When In2Ga3N5 (space group R3m) is calculated with PBEsol, the mean atomic volume is 13.0 Å³/atom.